{"compound": "HfSi3C4", "space_group": "Amm2, No. 38", "system": "ordered Pm structure", "method": "M06-HF", "threshold energy for strong absorption (10 per micrometer) [eV]": 7.592, "reflectance (589 nm) [%]": 15.82, "real refractive index (589 nm)": 2.321, "imaginary part of the refractive index at 589 nm": 0.000, "real refractive index (193 nm)": 2.732, "imaginary part of the refractive index at 193 nm": 0.000}
{"compound": "In4S2Se3Te", "space_group": "Pm, No. 6", "system": "P = 1.5 GPa", "method": "r²SCAN+D3(BJ)", "threshold energy for strong absorption (10 per micrometer) [eV]": 2.191, "reflectance (589 nm) [%]": 30.90, "real refractive index (589 nm)": 3.450, "imaginary part of the refractive index at 589 nm": 0.411, "real refractive index (193 nm)": 1.969, "imaginary part of the refractive index at 193 nm": 1.941}
{"compound": "Pb4GeS5", "space_group": "I4, No. 79", "method": "r²SCAN+rVV10", "threshold energy for strong absorption (10 per micrometer) [eV]": 1.680, "reflectance (589 nm) [%]": 44.66, "real refractive index (589 nm)": 4.769, "imaginary part of the refractive index at 589 nm": 1.091, "real refractive index (193 nm)": 0.994, "imaginary part of the refractive index at 193 nm": 1.865}
{"compound": "AuAlTiSe4", "space_group": "I-4, No. 82", "method": "CAM-B3LYP", "threshold energy for strong absorption (10 per micrometer) [eV]": 4.820, "reflectance (589 nm) [%]": 17.93, "real refractive index (589 nm)": 2.469, "imaginary part of the refractive index at 589 nm": 0.000, "real refractive index (193 nm)": 2.391, "imaginary part of the refractive index at 193 nm": 1.729}
{"compound": "caesium lead triiodide", "space_group": "Cmcm, No. 63", "system": "ε_biax = +0.8% in the (001) plane", "expt.": "unstrained CsPbI3 (phase not stated): refractive index = 2.46 (at 435 nm)", "method": "B3LYP", "threshold energy for strong absorption (10 per micrometer) [eV]": 3.732, "reflectance (589 nm) [%]": 14.07, "real refractive index (589 nm)": 2.201, "imaginary part of the refractive index at 589 nm": 0.000, "real refractive index (193 nm)": 1.069, "imaginary part of the refractive index at 193 nm": 1.000}
{"compound": "Mg5HgS4Se2", "space_group": "P3m1, No. 156", "system": "ε_biax = -4.5% in the (11-20) plane", "method": "B1WC", "threshold energy for strong absorption (10 per micrometer) [eV]": 4.090, "reflectance (589 nm) [%]": 15.92, "real refractive index (589 nm)": 2.328, "imaginary part of the refractive index at 589 nm": 0.012, "real refractive index (193 nm)": 2.889, "imaginary part of the refractive index at 193 nm": 0.817}
{"compound": "ScFeCr2O6", "space_group": "R3, No. 146", "method": "r2SCAN", "remark": "not the ground state", "threshold energy for strong absorption (10 per micrometer) [eV]": 2.742, "reflectance (589 nm) [%]": 20.73, "real refractive index (589 nm)": 2.672, "imaginary part of the refractive index at 589 nm": 0.000, "real refractive index (193 nm)": 2.098, "imaginary part of the refractive index at 193 nm": 1.429}
{"compound": "TiRuFeGe", "space_group": "F-43m, No. 216", "method": "r²SCAN+rVV10", "threshold energy for strong absorption (10 per micrometer) [eV]": 1.251, "reflectance (589 nm) [%]": 56.19, "real refractive index (589 nm)": 6.147, "imaginary part of the refractive index at 589 nm": 2.246, "real refractive index (193 nm)": 1.480, "imaginary part of the refractive index at 193 nm": 2.342}
{"compound": "chalcopyrite cadmium germanium diphosphide", "system": "ε_biax = +1.6% in the (110) plane", "expt.": "unstrained CdGeP2 (chalcopyrite, I-42d): refractive index = 3.15 (at 10600 nm)", "method": "PBEsol", "threshold energy for strong absorption (10 per micrometer) [eV]": 1.650, "reflectance (589 nm) [%]": 43.55, "real refractive index (589 nm)": 4.092, "imaginary part of the refractive index at 589 nm": 1.752, "real refractive index (193 nm)": 1.284, "imaginary part of the refractive index at 193 nm": 2.511}
{"compound": "BaTaSbO6", "space_group": "P312, No. 149", "method": "HLE17", "threshold energy for strong absorption (10 per micrometer) [eV]": 4.051, "reflectance (589 nm) [%]": 10.89, "real refractive index (589 nm)": 1.985, "imaginary part of the refractive index at 589 nm": 0.000, "real refractive index (193 nm)": 1.806, "imaginary part of the refractive index at 193 nm": 0.649}
{"compound": "KBa2O6I", "space_group": "R-3, No. 148", "method": "r²SCAN50", "threshold energy for strong absorption (10 per micrometer) [eV]": 9.555, "reflectance (589 nm) [%]": 6.073, "real refractive index (589 nm)": 1.654, "imaginary part of the refractive index at 589 nm": 0.000, "real refractive index (193 nm)": 1.757, "imaginary part of the refractive index at 193 nm": 0.000}
{"compound": "Zn3S2Se", "space_group": "P63mc, No. 186", "system": "P = 2 GPa", "method": "r2SCAN", "threshold energy for strong absorption (10 per micrometer) [eV]": 3.974, "reflectance (589 nm) [%]": 19.25, "real refractive index (589 nm)": 2.564, "imaginary part of the refractive index at 589 nm": 0.001, "real refractive index (193 nm)": 2.722, "imaginary part of the refractive index at 193 nm": 1.940}
{"compound": "lutetium sesquiselenide", "space_group": "R-3m, No. 166", "method": "rev-vdW-DF2", "threshold energy for strong absorption (10 per micrometer) [eV]": 2.447, "reflectance (589 nm) [%]": 29.85, "real refractive index (589 nm)": 3.407, "imaginary part of the refractive index at 589 nm": 0.065, "real refractive index (193 nm)": 1.639, "imaginary part of the refractive index at 193 nm": 1.908}
{"compound": "BaZrO3", "space_group": "I4/mcm", "method": "GW (G0W0 from r²SCAN)", "threshold energy for strong absorption (10 per micrometer) [eV]": 5.543, "reflectance (589 nm) [%]": 13.03, "real refractive index (589 nm)": 2.130, "imaginary part of the refractive index at 589 nm": 0.000, "real refractive index (193 nm)": 2.771, "imaginary part of the refractive index at 193 nm": 0.539}
{"compound": "high-pressure clinoenstatite (MgSiO3)", "space_group": "C2/c", "expt.": "MgSiO3 (enstatite): refractive index = 1.65 (approximate average index)", "method": "HSE06", "threshold energy for strong absorption (10 per micrometer) [eV]": 8.096, "reflectance (589 nm) [%]": 5.578, "real refractive index (589 nm)": 1.618, "imaginary part of the refractive index at 589 nm": 0.000, "real refractive index (193 nm)": 1.765, "imaginary part of the refractive index at 193 nm": 0.000}
{"compound": "mercuric molybdate", "space_group": "P2/c, No. 13", "method": "DD-r²SCANH", "threshold energy for strong absorption (10 per micrometer) [eV]": 3.799, "reflectance (589 nm) [%]": 18.49, "real refractive index (589 nm)": 2.509, "imaginary part of the refractive index at 589 nm": 0.000, "real refractive index (193 nm)": 1.941, "imaginary part of the refractive index at 193 nm": 1.560}
{"compound": "BaSrLaTaO6", "space_group": "Cm", "method": "PBEsol", "threshold energy for strong absorption (10 per micrometer) [eV]": 4.434, "reflectance (589 nm) [%]": 15.24, "real refractive index (589 nm)": 2.281, "imaginary part of the refractive index at 589 nm": 0.000, "real refractive index (193 nm)": 2.152, "imaginary part of the refractive index at 193 nm": 1.331}
{"compound": "PbHgZn2Te4", "space_group": "P3m1", "method": "HSE06", "threshold energy for strong absorption (10 per micrometer) [eV]": 1.931, "reflectance (589 nm) [%]": 29.60, "real refractive index (589 nm)": 3.214, "imaginary part of the refractive index at 589 nm": 0.709, "real refractive index (193 nm)": 1.698, "imaginary part of the refractive index at 193 nm": 2.032}
{"compound": "CuNbO3", "space_group": "R-3, No. 148", "method": "r²SCAN0", "threshold energy for strong absorption (10 per micrometer) [eV]": 3.290, "reflectance (589 nm) [%]": 21.97, "real refractive index (589 nm)": 2.764, "imaginary part of the refractive index at 589 nm": 0.000, "real refractive index (193 nm)": 2.169, "imaginary part of the refractive index at 193 nm": 0.072}
{"compound": "CN6O", "space_group": "Pnma, No. 62", "method": "r²SCANh", "threshold energy for strong absorption (10 per micrometer) [eV]": 4.774, "reflectance (589 nm) [%]": 9.662, "real refractive index (589 nm)": 1.902, "imaginary part of the refractive index at 589 nm": 0.000, "real refractive index (193 nm)": 1.378, "imaginary part of the refractive index at 193 nm": 0.132}
{"compound": "Li3PO4", "space_group": "P-43m", "expt.": "Li3PO4 (phase not stated): refractive index = 1.55 (at 589 nm, least principal value)", "method": "MS0", "threshold energy for strong absorption (10 per micrometer) [eV]": 7.821, "reflectance (589 nm) [%]": 5.183, "real refractive index (589 nm)": 1.590, "imaginary part of the refractive index at 589 nm": 0.000, "real refractive index (193 nm)": 1.758, "imaginary part of the refractive index at 193 nm": 0.000}
{"compound": "SrBi2TiO6", "space_group": "R3, No. 146", "method": "SCAN", "threshold energy for strong absorption (10 per micrometer) [eV]": 3.160, "reflectance (589 nm) [%]": 20.56, "real refractive index (589 nm)": 2.659, "imaginary part of the refractive index at 589 nm": 0.000, "real refractive index (193 nm)": 1.989, "imaginary part of the refractive index at 193 nm": 1.837}
{"compound": "KRhGeS4", "space_group": "Imma, No. 74", "system": "with the lattice vectors of AgRhGeS4", "method": "LC-ωPBE", "threshold energy for strong absorption (10 per micrometer) [eV]": 7.437, "reflectance (589 nm) [%]": 14.51, "real refractive index (589 nm)": 2.231, "imaginary part of the refractive index at 589 nm": 0.000, "real refractive index (193 nm)": 2.685, "imaginary part of the refractive index at 193 nm": 0.000}
{"compound": "Rb2SnH5F", "space_group": "I4mm, No. 107", "method": "r2SCAN", "threshold energy for strong absorption (10 per micrometer) [eV]": 4.993, "reflectance (589 nm) [%]": 7.303, "real refractive index (589 nm)": 1.741, "imaginary part of the refractive index at 589 nm": 0.000, "real refractive index (193 nm)": 2.239, "imaginary part of the refractive index at 193 nm": 0.792}